Formula; Symmetry; Case; Functional; Wavenumber of the lowest-lying optical phonon at the Brillouin zone centre (negative if imaginary) [cm-1]
hexagonal ReSSe; P-6m2; -; optB88-vdW; 27.91
tetragonal InLiO; P4/mmm; (001)-plane biaxial strain: +0.5%; DFT-r2SCAN; 86.77
alpha-AlH₃; -; under 4.5 GPa; DFT-PBE; 299.7
wurtzite InP; -; under 1.5 GPa; Vashishta (force field); 65.93